First-principles data

Compound & Case & Functional & Remark & Result \\
\hline
parallel bilayer of CdI2-type ZnBr2 on ZrSe2 in AbC CaB stacking & sites lettered from the bottom, anions in capitals, strained to a common lattice & rev-vdW-DF2 & not checked against measurements; sensitive to the choice of valence shells & energy difference ΔE from the AbC AbC configuration 68.61 meV per unit cell; perpendicular distance between facing atomic planes of neighbouring layers 3.721 Å \\
a bilayer of SnSSe (Se-Sn-S from the bottom) on SnSe2 midway between AbC AbC and AbC BcA stacking & sites lettered from the bottom, anions in capitals, strained to a common lattice & RPA@PBEsol on r²SCAN+rVV10 geometries & not checked against measurements; sensitive to the layer spacing, which this method didn't relax & energy difference ΔE from the AbC AbC configuration 15.58 meV per unit cell \\
a bilayer of PtSSe (S-Pt-Se from the bottom) on PtS2 in AbC CaB stacking & sites lettered from the bottom, anions in capitals, strained to a common lattice & DFT-LDA & not checked against measurements & energy difference ΔE from the AbC AbC configuration 199.57 meV per unit cell; perpendicular distance between facing atomic planes of neighbouring layers 3.562 Å; electrostatic potential step Δφ across the slab (vacuum above minus below) 665.4 mV \\
ZrSSe(S-Zr-Se)/ZrSe₂, halfway between AbC AbC and AbC BcA, ZrSSe on top and its atoms listed from the bottom & sites lettered from the bottom, anions in capitals, strained to a common lattice & r²SCAN+rVV10 & not checked against measurements & energy difference ΔE from the AbC AbC configuration 25.52 meV per unit cell; perpendicular distance between facing atomic planes of neighbouring layers 3.199 Å; electrostatic potential step Δφ across the slab (vacuum above minus below) -87.7 mV \\